DFT results

Formula & Symmetry & Method & K$_{0}$ [GPa] \\
\hline
Cu$_{2}$MgO$_{4}$ & I4$_{1}$/amd & DFT-r2SCAN & 82 \\
Y$_{2}$Ag & I4/mmm & DFT-r2SCAN & 57 \\
In32BP31 & P-43m & r2SCAN+rVV10 & 70 \\
ScTi$_{2}$Sn & Cmcm & r2SCAN+rVV10 & 96 \\
CdZnSi$_{2}$As$_{4}$ & I$\bar{4}$ & DFT-r2SCAN & 72 \\
GeAs$_{4}$Te$_{7}$ & P$\bar{3}$m1 & r2SCAN+D4 & 35 \\
La$_{4}$As$_{2}$I$_{3}$ & P$\bar{3}$m1 & r2SCAN+rVV10 & 32 \\
YRhGe$_{2}$ & Immm & DFT-r2SCAN & 122 \\
Lu$_{2}$Ni$_{2}$GaGe$_{3}$ & Immm & DFT-r2SCAN & 116 \\
CuCdGaS$_{3}$ & Cm & r2SCAN+rVV10 & 78 \\
La5Te7 & P-1 & r2SCAN+rVV10 & 33 \\
Cu$_{2}$BeGeTe$_{4}$ & I$\bar{4}$ & DFT-r2SCAN & 57 \\